Calculated properties

1. In2Se3 (space group R-3, No. 148): r2SCAN+SOC valence spin splitting 0.00 meV, valence spin splitting coefficient α 0.00 eV Å, conduction spin splitting 0.00 meV, conduction spin splitting coefficient α 0.00 eV Å
2. C26H34Cl2N6O4 (space group P-1, No. 2): r2SCAN+SOC valence spin splitting 0.00 meV, valence spin splitting coefficient α 0.00 eV Å, conduction spin splitting 0.00 meV, conduction spin splitting coefficient α 0.00 eV Å
3. In2S5 (space group Cc, No. 9): r2SCAN+SOC valence spin splitting 0.00 meV, conduction spin splitting 0.00 meV
4. K3TaTeSe3 (space group R3m, No. 160): r2SCAN+SOC valence spin splitting 0.00 meV, conduction spin splitting 0.00 meV, conduction spin splitting coefficient α 0.06 eV Å
5. cubic Rb2KYF6: r2SCAN+SOC valence spin splitting 0.00 meV, valence spin splitting coefficient α 0.00 eV Å, conduction spin splitting 0.00 meV, conduction spin splitting coefficient α 0.00 eV Å
6. NaLaTi2O6 (space group Pmn21, No. 31): r2SCAN+SOC valence spin splitting 0.00 meV, conduction spin splitting 9 meV, conduction spin splitting coefficient α 0.19 eV Å
7. RbMgAsCl6 (space group P312, No. 149): r2SCAN+SOC valence spin splitting 14 meV, conduction spin splitting 170 meV
8. LaAgSnSe3 (space group P21/m): r2SCAN+SOC valence spin splitting 0.00 meV, valence spin splitting coefficient α 0.00 eV Å, conduction spin splitting 0.00 meV, conduction spin splitting coefficient α 0.00 eV Å
9. NbNiGa (space group F-43m, No. 216): r2SCAN+SOC valence spin splitting 0.00 meV, conduction spin splitting 0.00 meV
10. SrPtPoO6 (space group P312, No. 149): r2SCAN+SOC valence spin splitting 130 meV, conduction spin splitting 13 meV, conduction spin splitting coefficient α 0.20 eV Å
11. AuAlS2 (space group P2/c): r2SCAN+SOC valence spin splitting 0.00 meV, valence spin splitting coefficient α 0.00 eV Å, conduction spin splitting 0.00 meV, conduction spin splitting coefficient α 0.00 eV Å
12. Ra2CaC6O6N6 (space group R-3, No. 148): r2SCAN+SOC valence spin splitting 0.00 meV, valence spin splitting coefficient α 0.00 eV Å, conduction spin splitting 0.00 meV, conduction spin splitting coefficient α 0.00 eV Å
13. LuTeCl (space group Pmmn, No. 59): r2SCAN+SOC valence spin splitting 0.00 meV, valence spin splitting coefficient α 0.00 eV Å, conduction spin splitting 0.00 meV, conduction spin splitting coefficient α 0.00 eV Å
14. La2HAsO (space group I-4m2, No. 119): r2SCAN+SOC valence spin splitting 0.00 meV, valence spin splitting coefficient α 0.07 eV Å, conduction spin splitting 0.00 meV, conduction spin splitting coefficient α 0.08 eV Å
15. KAg2YBr6 (space group R3): r2SCAN+SOC valence spin splitting 8 meV, conduction spin splitting 0.00 meV
16. Sr2CaP4 (space group Fdd2, No. 43): r2SCAN+SOC valence spin splitting 1 meV, conduction spin splitting 0.00 meV
17. RbKAgAs (space group P21/m, No. 11): r2SCAN+SOC valence spin splitting 0.00 meV, valence spin splitting coefficient α 0.00 eV Å, conduction spin splitting 0.00 meV, conduction spin splitting coefficient α 0.00 eV Å
18. K2MgP2S6 (space group P21/c, No. 14): r2SCAN+SOC valence spin splitting 0.00 meV, valence spin splitting coefficient α 0.00 eV Å, conduction spin splitting 0.00 meV, conduction spin splitting coefficient α 0.00 eV Å
19. Sr6CaZr(BO3)6 (space group R-3, No. 148): r2SCAN+SOC valence spin splitting 0.00 meV, valence spin splitting coefficient α 0.00 eV Å, conduction split off energy 0.070 eV, conduction spin splitting 0.00 meV, conduction spin splitting coefficient α 0.00 eV Å
20. beta-Zn3(PO4)2 (space group P21/c, No. 14): r2SCAN+SOC valence spin splitting 0.00 meV, valence spin splitting coefficient α 0.00 eV Å, conduction spin splitting 0.00 meV, conduction spin splitting coefficient α 0.00 eV Å
21. Ag8SnTe6 (space group Pmn21, No. 31): r2SCAN+SOC valence spin splitting 5 meV, valence spin splitting coefficient α 0.33 eV Å, conduction spin splitting 6 meV, conduction spin splitting coefficient α 0.37 eV Å
22. Zr2ON2 (space group P1): r2SCAN+SOC valence spin splitting 6 meV, conduction spin splitting 0.00 meV
23. CaCo2O4 (space group Pnma): r2SCAN+SOC valence spin splitting 0.00 meV, valence spin splitting coefficient α 0.00 eV Å, conduction spin splitting 0.00 meV, conduction spin splitting coefficient α 0.00 eV Å
24. Li2ZnSiSe4 (space group Pc, No. 7): r2SCAN+SOC valence spin splitting 0.00 meV, valence spin splitting coefficient α 0.09 eV Å, conduction spin splitting 10 meV
25. GaSbF6 (space group C2/m): r2SCAN+SOC valence spin splitting 0.00 meV, valence spin splitting coefficient α 0.00 eV Å, conduction spin splitting 0.00 meV, conduction spin splitting coefficient α 0.00 eV Å
26. BaZrSe3 (space group Pnma, No. 62): r2SCAN+SOC valence spin splitting 0.00 meV, valence spin splitting coefficient α 0.00 eV Å, conduction spin splitting 0.00 meV, conduction spin splitting coefficient α 0.00 eV Å
27. K2Ni3S4 (space group Fddd, No. 70): r2SCAN+SOC valence spin splitting 0.00 meV, valence spin splitting coefficient α 0.00 eV Å, conduction spin splitting 0.00 meV, conduction spin splitting coefficient α 0.00 eV Å
28. BaYCuO3 (space group Cmcm, No. 63): r2SCAN+SOC valence spin splitting 0.00 meV, valence spin splitting coefficient α 0.00 eV Å, conduction spin splitting 0.00 meV, conduction spin splitting coefficient α 0.00 eV Å
29. C19H14NP (space group P-1, No. 2): r2SCAN+SOC valence spin splitting 0.00 meV, valence spin splitting coefficient α 0.00 eV Å, conduction spin splitting 0.00 meV, conduction spin splitting coefficient α 0.00 eV Å
30. Na2MgSi (space group P63/mmc, No. 194): r2SCAN+SOC valence spin splitting 0.00 meV, valence spin splitting coefficient α 0.00 eV Å, conduction spin splitting 0.00 meV, conduction spin splitting coefficient α 0.00 eV Å
31. In2ZrI6 (space group R-3): r2SCAN+SOC valence spin splitting 0.00 meV, valence spin splitting coefficient α 0.00 eV Å, conduction spin splitting 0.00 meV, conduction spin splitting coefficient α 0.00 eV Å
32. KVTeO6 (space group P-31c, No. 163): r2SCAN+SOC valence spin splitting 0.00 meV, valence spin splitting coefficient α 0.00 eV Å, conduction spin splitting 0.00 meV, conduction spin splitting coefficient α 0.00 eV Å